Calculated properties

HSE gives In2Ga4P3As3 (P3m1, no. 156) a computed minimum vertical band gap of 0.935 eV and a directionally averaged hole effective mass (harmonic mean) of 0.216 m0.
GGA-PBEsol predicts that aluminum arsenate (Cmcm, no. 63) (remark: without LO-TO splitting) has a highest phonon wavenumber at q = 0 (without LO–TO splitting) of 916 1/cm.